Computed values

Formula & Symmetry & Method & Remark & Result \\
\hline
ZnCrTi(PO4)3 & R3c & r2SCAN+U and HSE06 & signs depend on the cell's orientation & piezoelectric stress coefficient (e15) -0.01 C/m²; piezoelectric stress coefficient (e22) 0.07 C/m²; piezoelectric stress coefficient (e31) -0.05 C/m²; piezoelectric stress coefficient (e33) -0.12 C/m² \\
In4Sn3O12 & P1 & r2SCAN & signs depend on the cell's orientation & piezoelectric stress coefficient (e21) 0.18 C/m²; piezoelectric stress coefficient (e22) -0.45 C/m²; piezoelectric stress coefficient (e23) 0.35 C/m²; piezoelectric stress coefficient (e24) -0.10 C/m²; piezoelectric stress coefficient (e25) -0.18 C/m²; piezoelectric stress coefficient (e26) 0.26 C/m² \\